Q: What does harmonic transition-state theory on RPBE//rev-vdW-DF2 give for splitting of chemisorbed AlFI₃ into adsorbed AlI₃ and a fluorine adatom on Al-terminated Al₃Ti(110) (remark: the path may rise further; only an estimate, as no saddle converged; further bonds break past the saddle)?
A: The log10 of the forward rate constant in s⁻¹ at 200 °C is 1.6, the log10 of the forward rate constant in s⁻¹ at 300 °C is 3.6, the log10 of the forward rate constant in s⁻¹ at 400 °C is 4.9 and the log10(k_rev/s⁻¹) at 300 °C, per site at unit coverages is 1.0.

Q: What does harmonic transition-state theory on r2SCAN+rVV10//rev-vdW-DF2 give for splitting of chemisorbed Al(CH₃)₂Cl into adsorbed Al(CH₃)₂ and a chlorine adatom on Al-terminated Al₃Ta(110) (remark: the same calculation in rev-vdW-DF2 missed its lab check on barriers; the saddle is mainly another motion than the bond's breaking)?
A: The log10 of the forward rate constant in s⁻¹ at 200 °C is 6.5, the log10 of the forward rate constant in s⁻¹ at 300 °C is 7.6, the log10 of the forward rate constant in s⁻¹ at 400 °C is 8.4, the log10(k_rev/s⁻¹) at 300 °C, per site at unit coverages is 11.5 and the log10 of the reaction probability per gas-surface collision at 300 °C is 0.0.

Task: estimate the harmonic transition-state theory on r2SCAN+rVV10//rev-vdW-DF2 result for the reaction Mo(NH2)(Cp)* → MoCp(NH)* + H* on Mo/N-terminated β-Mo2N(001) (remark: the same calculation in rev-vdW-DF2 missed its lab check on barriers).
Answer: log10 of the forward rate constant in s⁻¹ at 200 °C 3.6, log10 of the forward rate constant in s⁻¹ at 300 °C 5.2, log10 of the forward rate constant in s⁻¹ at 400 °C 6.4 and log10(k_rev/s⁻¹) at 300 °C, per site at unit coverages 0.7

Task: estimate the harmonic transition-state theory on RPBE//rev-vdW-DF2 result for the reaction HBr* → Br* + H* on Si-terminated C54-TiSi2(111) precovered with 8.8 Br per nm² (1.36 nm² surface supercell) (remark: the surface itself rearranges; an adsorbed state may be short-lived; the layer has a lower arrangement that the search missed; the layer rearranges into a higher form than its reference, and a lower one may exist; the search may have missed a lower arrangement of the layer; may include a further rebuilding of the surface; the layer is metastable).
Answer: log10 of the forward rate constant in s⁻¹ at 200 °C -0.2, log10 of the forward rate constant in s⁻¹ at 300 °C 2.0 and log10 of the forward rate constant in s⁻¹ at 400 °C 3.6

Task: estimate the harmonic transition-state theory on RPBE//rev-vdW-DF2 result for the reaction Ir(EtCp)(cod)* → Ir(cyclo[C(CHCH3)CHCHCHCH])(cod)* + H* on Ir(111) precovered with 3.7 NH per nm² (1.61 nm² cell, cod: 1,5-cyclooctadiene) (remark: the search may have missed a lower arrangement of the layer; may be too fast, as any rise to the separated fragments isn't counted; the reactant is unbound in this method, so this means little).
Answer: log10 of the forward rate constant in s⁻¹ at 200 °C -1.3, log10 of the forward rate constant in s⁻¹ at 300 °C 1.2 and log10 of the forward rate constant in s⁻¹ at 400 °C 3.0

Task: estimate the harmonic transition-state theory on r2SCAN+rVV10//rev-vdW-DF2 result for the reaction Ru(CH2CHCHCH2)(CO)3* + O* → Ru(CO)3* + CH2CHCHCH2O* on Ru(0001) (remark: the same calculation in rev-vdW-DF2 missed its lab check on barriers; the saddle is only one stage's, and another may be higher; a much lower path may exist; DFT didn't follow the whole path).
Answer: lg(kf/s⁻¹) at 200 °C, site-normalised, unit coverages -17.1, lg(kf/s⁻¹) at 300 °C, site-normalised, unit coverages -11.6, lg(kf/s⁻¹) at 400 °C, site-normalised, unit coverages -7.7 and log10(k_rev/s⁻¹) at 300 °C, per site at unit coverages -2.2

Q: What does harmonic transition-state theory on rev-vdW-DF2 give for the reaction Al(dmap)Cl2* → AlCl2* + dmap* on Al/Ni-terminated NiAl(110) (dmap: 1-dimethylamino-2-propoxide) (remark: this method missed its lab check on barriers; an adsorbate has partly split; DFT didn't follow the whole path)?
A: The log10 of the forward rate constant in s⁻¹ at 200 °C is 0.2, the log10 of the forward rate constant in s⁻¹ at 300 °C is 2.5 and the log10 of the forward rate constant in s⁻¹ at 400 °C is 4.1.

Task: estimate the harmonic transition-state theory on RPBE//rev-vdW-DF2 result for the surface reaction HCN(ads) → CN(ads) + H(ads) on ScSi(010) with mixed Sc/Si termination (c < a < b) (remark: the program warned about an electronic state).
Answer: log10 of the forward rate constant in s⁻¹ at 200 °C 8.3, log10 of the forward rate constant in s⁻¹ at 300 °C 9.2, log10 of the forward rate constant in s⁻¹ at 400 °C 9.8, log10(k_rev/s⁻¹) at 300 °C, per site at unit coverages 2.1 and log10 of the reaction probability per gas-surface collision at 300 °C 0.0

Task: estimate the harmonic transition-state theory on optB88-vdW//rev-vdW-DF2 result for CHCCHCHC* decomposition to CHCCH* and CHC* over the N-terminated (10-11) facet of epsilon-TaN (remark: the same calculation in rev-vdW-DF2 missed its lab check on barriers; the barrier may be far too high, as the path may not begin at the reactant's lowest pose).
Answer: log10 of the forward rate constant in s⁻¹ at 200 °C -1.9, log10 of the forward rate constant in s⁻¹ at 300 °C 0.7, log10 of the forward rate constant in s⁻¹ at 400 °C 2.5 and log10(k_rev/s⁻¹) at 300 °C, per site at unit coverages -1.6

Q: What does harmonic transition-state theory on RPBE//rev-vdW-DF2 give for the reaction Cu(P(CH3)3)(acac)* + H* → Cu(P(CH3)3)* + Hacac* on Cu(111) (Hacac: acetylacetone (enol), acac: acetylacetonate) (remark: the path may rise further; only an estimate, as no saddle converged)?
A: The lg(kf/s⁻¹) at 200 °C, site-normalised, unit coverages is 4.9, the lg(kf/s⁻¹) at 300 °C, site-normalised, unit coverages is 6.5, the lg(kf/s⁻¹) at 400 °C, site-normalised, unit coverages is 7.6 and the log10(k_rev/s⁻¹) at 300 °C, per site at unit coverages is 3.1.

Q: What does harmonic transition-state theory on optB88-vdW//rev-vdW-DF2 give for CH₂NH₂* → CH₂NH* + H* on the Al-terminated θ-CuAl₂(001) surface (remark: the same calculation in rev-vdW-DF2 missed its lab check on barriers)?
A: The log10 of the forward rate constant in s⁻¹ at 200 °C is 5.6, the log10 of the forward rate constant in s⁻¹ at 300 °C is 6.9, the log10 of the forward rate constant in s⁻¹ at 400 °C is 7.8 and the log10(k_rev/s⁻¹) at 300 °C, per site at unit coverages is 0.4.

Q: What does harmonic transition-state theory on rev-vdW-DF2 give for the reaction SiH2N(C(CH3)(NCH(CH3)2))(CH(CH3)2)* → SiHN(C(CH3)(NCH(CH3)2))(CH(CH3)2)* + H* on Ni/Si-terminated NiSi(010) (axes b < a < c) (remark: this method missed its lab check on barriers)?
A: The log10 of the forward rate constant in s⁻¹ at 200 °C is 9.3, the log10 of the forward rate constant in s⁻¹ at 300 °C is 10.0, the log10 of the forward rate constant in s⁻¹ at 400 °C is 10.5 and the log10(k_rev/s⁻¹) at 300 °C, per site at unit coverages is 9.3.